Computed values

Crystal  Space group  Case  Functional  Remark  Volume [Å³/atom]
TeS  P1  at 1.5 GPa  r2SCAN  doubtful: it relaxed to a cell whose proportions differ from the given one's by over 8%  27.8
BaPd2Si  P63/mmc  -  r2SCAN  -  22.8